DFT results

## CH2OH* dissociation to CH2* + OH* on Mo3Si(110)-Si
optB88-vdW//rev-vdW-DF2 results
remark: the same calculation in rev-vdW-DF2 missed its lab check
activation barrier from the adsorbed reactant: 0.47 eV

## the reaction CH2* → CH* + H* on Mo(321)
r²SCAN+rVV10//rev-vdW-DF2 results
remark: the same calculation in rev-vdW-DF2 missed its lab check
activation barrier from the adsorbed reactant: 0.40 eV

## the reaction SiI2OH* → SiIOH* + I* on Si-terminated tetragonal WSi2(112)
rev-vdW-DF2 results
remark: this method missed its lab check; the saddle has no imaginary mode on a rigid slab
activation barrier from the adsorbed reactant: 0.02 eV

## reaction AlH(Me-amd)* → Al(Me-amd)* + H* on Al/Ir-terminated IrAl(110), Me-amd: N,N'-dimethylacetamidinate
r²SCAN+rVV10//rev-vdW-DF2 results
remark: the same calculation in rev-vdW-DF2 missed its lab check; a bond is so stretched that an adsorbate may be little more than its pieces
activation barrier from the adsorbed reactant: 0.22 eV

## SiH3CH2CHCH2(a) → SiH2CH2CHCH2(a) + H(a) on NiSi(111)-Ni/Si
RPBE//rev-vdW-DF2 results
activation barrier from the adsorbed reactant: 0.40 eV
energy of the transition state relative to the gas-phase reactant: -0.33 eV

## the reaction Al(CH3)ClI* → Al(CH3)Cl* + I* on Al-terminated γ-TiAl(110)
r²SCAN+rVV10//rev-vdW-DF2 results
remark: the same calculation in rev-vdW-DF2 missed its lab check; the slab's lower magnetic state isn't used; the top lies below the separated reactants or products
activation barrier from the adsorbed reactant: 0.03 eV
energy of the transition state relative to the gas-phase reactant: -1.92 eV

## *CH3CO → *CH3C + *O over Ni(111)
r²SCAN+rVV10//rev-vdW-DF2 results
remark: the same calculation in rev-vdW-DF2 missed its lab check
activation barrier from the adsorbed reactant: 0.85 eV

## the reaction Ni(iPr-dad)* → Ni(CH3CH(CH3)NCHCNCH(CH3)CH3)* + H* on Si-terminated NiSi2(111), iPr-dad: 1,4-diisopropyl-1,4-diazabutadiene
r²SCAN+rVV10//rev-vdW-DF2 results
remark: the same calculation in rev-vdW-DF2 missed its lab check
activation barrier from the adsorbed reactant: 1.25 eV

## CH2CCHCCH* dissociation to CH2CCH* + CHC* on RuAl(100)-Al
r²SCAN+rVV10//rev-vdW-DF2 results
remark: the same calculation in rev-vdW-DF2 missed its lab check
activation barrier from the adsorbed reactant: 1.47 eV
energy of the transition state relative to the gas-phase reactant: -1.79 eV

## the reaction CH2C(O)CHN(CH2)CH2O* → CH2NCHC(CH2)O* + HCHO* on Cu(111)
RPBE//rev-vdW-DF2 results
activation barrier from the adsorbed reactant: 0.75 eV

## the reaction Ta(C2H5)Cl4* → TaCl4* + C2H5* on Al-terminated Al3Ta(110)
r²SCAN+rVV10//rev-vdW-DF2 results
remark: the same calculation in rev-vdW-DF2 missed its lab check
activation barrier from the adsorbed reactant: 0.63 eV

## surface reaction EtCpH(ads) → EtCp(ads) + H(ads) on Ru(0001), EtCpH: 1-ethylcyclopentadiene
r²SCAN+rVV10//rev-vdW-DF2 results
remark: the same calculation in rev-vdW-DF2 missed its lab check
activation barrier from the adsorbed reactant: 0.31 eV
energy of the transition state relative to the gas-phase reactant: -2.55 eV